AlW₂ (I4/mcm)
functional: optB88-vdW
ΔH_f: 0.2 eV/atom

Ag₂NaTe₂Tl (P-3m1)
functional: PET-OMAD-S (machine-learned potential)
ΔH_f: -0.3 eV/atom

Ag₂Au₄La₅Y (I4mm)
functional: PET-OMat-S (machine-learned potential)
ΔH_f: -0.6 eV/atom

As₂Ca₃MgN₆ (P1)
functional: PBEsol+D3(BJ)
remark: doubtful: it includes the strain energy of another functional's geometry
ΔH_f: -0.7 eV/atom

BaCu₂P₂ (I4/mmm)
functional: PBEsol
ΔH_f: -0.6 eV/atom

As₂B₃InN₂ (P3m1)
functional: r²SCAN
ΔH_f: 0.1 eV/atom

C₃CrTiW (P3m1)
functional: r²SCAN+rVV10
ΔH_f: -0.3 eV/atom

RuSi₂Zr (R-3m)
functional: MS2
ΔH_f: -0.6 eV/atom